DFT results

transition-state theory on optB88-vdW//r2SCAN+rVV10 predicts that the reaction [I]* + HfCl4 → Cl* + [I]HfCl3 at a full inhibitor layer of iodoethane (bound by EtI → C2H4* + I* + ½ H2; 2.5 per nm²) on clean (0001) facet of Ru (lateral cell area 1.57 nm², under 10 Pa of gas) (remark: not checked against measurements; no saddle was found; the products lie above the transition state; with estimated vibrations) has a log10 of the net rate per site in s⁻¹, ignoring competing reactions (150 °C) of -9.5, a log10 of the net rate per site in s⁻¹, ignoring competing reactions (250 °C) of -6.8 and a log10 of the net rate per site in s⁻¹, ignoring competing reactions (350 °C) of -4.9.
transition-state theory on HSE06-D3(BJ)//r2SCAN+rVV10 predicts that the reaction [C6H4N3]* + MoCl5 → Cl* + [C6H4N3]MoCl4 at a full inhibitor layer of benzotriazole (bound by benzotriazole + OH* → C6H4N3* + H2O; 2.1 per nm²) on amorphous SiO2 with 4.1 OH per nm² (1.45 nm² cell, gas at 10 Pa) (remark: not checked against measurements; from a constrained structure, not a true saddle; one patch of a glass that a learned potential made; the slab has a lower form; with estimated vibrations) has a log10 of the net rate per site in s⁻¹, ignoring competing reactions (250 °C) of -11.4, a log10 of the net rate per site in s⁻¹, ignoring competing reactions (400 °C) of -9.1 and a log10 of the net rate per site in s⁻¹, ignoring competing reactions (550 °C) of -7.5.
transition-state theory on optB88-vdW//r2SCAN+rVV10 predicts that the reaction AlMe3 → AlMe2* + Me* (AlMe3 = trimethylaluminium) at a full inhibitor layer of bis(dimethylamino)dimethylsilane (bound by SiMe2(NMe2)2 → SiC4H12N* + C2H6N*; 1.3 per nm²), less one molecule per cell, on clean (110) facet of W (lateral cell area 1.48 nm², under 10 Pa of gas) (remark: not checked against measurements; from a constrained structure, not a true saddle; the product can fall back, so it assumes a further step that takes 1 s; with estimated vibrations) has a log10 of the net rate per site in s⁻¹, ignoring competing reactions (150 °C) of 0.8, a log10 of the net rate per site in s⁻¹, ignoring competing reactions (250 °C) of 0.6 and a log10 of the net rate per site in s⁻¹, ignoring competing reactions (350 °C) of 0.4.
transition-state theory on HSE06-D3(BJ)//r2SCAN+rVV10 gives the reaction [C2H3O2]* + MoOF4 → F* + [C2H3O2]MoOF3* at a full inhibitor layer of acetic acid (bound by AcOH + OH* → C2H3O2* + H2O; 5.4 per nm²), less one molecule per cell, on amorphous Al2O3 with 7.2×10¹⁴ OH/cm² (lateral cell area 1.11 nm², under 10 Pa of gas) (remark: not checked against measurements; an unconfirmed saddle; in the adsorbed product the ligand only bridges to the surface; one patch of a glass that a learned potential made; the product can fall back, so it assumes a further step that takes 1 s; the reference layer relaxed to a lower form; the slab has a lower form; with estimated vibrations) a log10 of the net rate per site in s⁻¹, ignoring competing reactions (250 °C) of -7.0, a log10 of the net rate per site in s⁻¹, ignoring competing reactions (400 °C) of -8.6 and a log10 of the net rate per site in s⁻¹, ignoring competing reactions (550 °C) of -9.6.
transition-state theory on r2SCAN+rVV10 gives the reaction O-H* + Ru(cymene)(chd) → O-Ru(chd)(cymene·H)* (Ru(cymene)(chd) = (1,3-cyclohexadiene)(p-cymene)ruthenium) on amorphous HfO2 with 6.7×10¹⁴ OH/cm² (lateral cell area 1.19 nm², under 10 Pa of gas) (remark: this method missed its lab check on sticking probabilities; a lower path may exist; one patch of a glass that a learned potential made; the product can fall back, so it assumes a further step that takes 1 s; with estimated vibrations) a log10 of the net rate per site in s⁻¹, ignoring competing reactions (150 °C) of -15.6, a log10 of the net rate per site in s⁻¹, ignoring competing reactions (250 °C) of -14.5, a log10 of the net rate per site in s⁻¹, ignoring competing reactions (350 °C) of -14.8 and a log10 of the net rate per site in s⁻¹, ignoring competing reactions (450 °C) of -15.0.
transition-state theory on r2SCAN+rVV10 gives the reaction Ru(tmm)(CO)3 → Ru(tmm)(CO)2* + CO (Ru(tmm)(CO)3 = tricarbonyl(trimethylenemethane)ruthenium) on dimerized Si(100)-(2×1) surface saturated with one H atom per dimer atom (lateral cell area 1.18 nm², under 10 Pa of gas) (remark: this method missed its lab check on sticking probabilities; with estimated vibrations) a log10 of the net rate per site in s⁻¹, ignoring competing reactions (150 °C) of -16.0, a log10 of the net rate per site in s⁻¹, ignoring competing reactions (250 °C) of -12.8, a log10 of the net rate per site in s⁻¹, ignoring competing reactions (350 °C) of -10.6 and a log10 of the net rate per site in s⁻¹, ignoring competing reactions (450 °C) of -9.0.
transition-state theory on r2SCAN+rVV10 predicts that the reaction [CH3S]* + HfCl4 → Cl* + [CH3S]HfCl3 at a full inhibitor layer of methanethiol (bound by MeSH → CH3S* + ½ H2; 6.1 per nm²) on clean (111) facet of Cu (lateral cell area 1.48 nm², under 10 Pa of gas) (remark: not checked against measurements; from a constrained structure, not a true saddle; the separated products may be too high; with estimated vibrations) has a log10 of the net rate per site in s⁻¹, ignoring competing reactions (150 °C) of -4.0, a log10 of the net rate per site in s⁻¹, ignoring competing reactions (250 °C) of -2.2 and a log10 of the net rate per site in s⁻¹, ignoring competing reactions (350 °C) of -1.0.
transition-state theory on rev-vdW-DF2//r2SCAN+rVV10 gives the reaction C4H12NSi* + H2O → C4H13NOSi + H* at a full inhibitor layer of bis(dimethylamino)dimethylsilane (bound by SiMe2(NMe2)2 + H* → SiC4H12N* + C2H7N; 2.0 per nm²) on β-Si3N4(0001) slab carrying 6.0 OH and 6.0 NH surface groups per nm² (lateral cell area 1.50 nm², under 10 Pa of gas) (remark: r2SCAN+rVV10 missed its lab check on layers' densities and losses; the slab has a lower form) a log10 of the net rate per site in s⁻¹, ignoring competing reactions (150 °C) of -13.3, a log10 of the net rate per site in s⁻¹, ignoring competing reactions (250 °C) of -10.9, a log10 of the net rate per site in s⁻¹, ignoring competing reactions (350 °C) of -9.3 and a log10 of the net rate per site in s⁻¹, ignoring competing reactions (450 °C) of -8.1.
transition-state theory on r2SCAN+rVV10 gives the reaction MoCl5 → MoCl4* + Cl* at a full inhibitor layer of acetic acid (bound by AcOH + OH* → C2H3O2* + H2O; 4.1 per nm²) on amorphous TiO2 with 4.1 OH per nm² (1.46 nm² cell, gas at 10 Pa) (remark: not checked against measurements; one patch of a glass that a learned potential made; the product can fall back, so it assumes a further step that takes 1 s; with estimated vibrations) a log10 of the net rate per site in s⁻¹, ignoring competing reactions (250 °C) of -8.0, a log10 of the net rate per site in s⁻¹, ignoring competing reactions (400 °C) of -9.4 and a log10 of the net rate per site in s⁻¹, ignoring competing reactions (550 °C) of -10.2.
transition-state theory on r2SCAN+rVV10 predicts that the reaction Ru(EtCp)2 → C14H17Ru* + H* (by C-H scission; Ru(EtCp)2 = bis(ethylcyclopentadienyl)ruthenium) at a full inhibitor layer of pyridine (bound by pyridine → C5H4N* + ½ H2; 4.6 per nm²), less one molecule per cell, on clean (110) facet of Mo (lateral cell area 1.54 nm², under 10 Pa of gas) (remark: not checked against measurements; assumes that the H is carried off; the inhibitors move aside, over an unknown barrier; with estimated vibrations) has a log10 of the net rate per site in s⁻¹, ignoring competing reactions (150 °C) of -1.9, a log10 of the net rate per site in s⁻¹, ignoring competing reactions (250 °C) of -1.9 and a log10 of the net rate per site in s⁻¹, ignoring competing reactions (350 °C) of -1.8.
transition-state theory on optB88-vdW//r2SCAN+rVV10 predicts that the reaction O-H* + HfCp2Me2 → O-Hf(C5H5)Me2* + CpH (HfCp2Me2 = bis(cyclopentadienyl)dimethylhafnium) on amorphous MoO3 with an OH density of 4.1 nm⁻², as a model of native Mo oxide (lateral cell area 1.46 nm², under 10 Pa of gas) (remark: r2SCAN+rVV10 missed its lab check on sticking probabilities; an upper limit; from a constrained structure, not a true saddle; one patch of a glass that a learned potential made; with estimated vibrations) has a log10 of the net rate per site in s⁻¹, ignoring competing reactions (150 °C) of -1.6, a log10 of the net rate per site in s⁻¹, ignoring competing reactions (250 °C) of -1.7, a log10 of the net rate per site in s⁻¹, ignoring competing reactions (350 °C) of -1.7 and a log10 of the net rate per site in s⁻¹, ignoring competing reactions (450 °C) of -1.7.